DFT results

When the gas-phase EI fragmentation pathway RuCl2(CO)2 + e⁻ → [RuCl2(CO)]⁺ + CO + 2e⁻ is calculated with CCSD(T)//ωB97X-D3(BJ) (remark: not checked against measurements; a ground state's spin is unsure), the 0 K thermochemical limit for the reaction is 10.84 eV.

We ran B2GP-PLYP-D3(BJ)//ωB97X-D3(BJ) on XeF2 → XeF + F (gas phase) (remark: not checked against measurements) and found that its bond cleavage energy at 0 K is 2.34 eV.

We ran r²SCAN on an O atom (bonded to 1 In and 2 Ga; 3.90 Å from the defect) at interstitial H (charge +1; as a hydroxyl; nearest metals In at 2.6 Å, In at 2.6 Å, In at 2.7 Å, Ga at 2.8 Å and In at 3.0 Å) in amorphous mixed oxide of indium, gallium and zinc in the atomic proportions 4:2:3 (remark: such values missed their lab check; a learned potential made the glass) and found that its ¹⁷O quadrupolar coupling constant C_Q is 4.79 MHz and its asymmetry parameter η of the electric field gradient tensor is 0.44.

When Pt in place of one Co atom in the top plane of the ferromagnetic Co(0001) surface is calculated with RPBE on rescaled rev-vdW-DF2 geometries (remark: the same calculation in rev-vdW-DF2 missed its lab check on pure metals), the Pt-for-Co substitutional energy E_subst (reference states: pure solid Pt, pure ferromagnetic solid Co) is -0.74 eV and the E_seg (vs. equivalent site 4.0 Å deep, negative when this site is preferred) is -0.54 eV.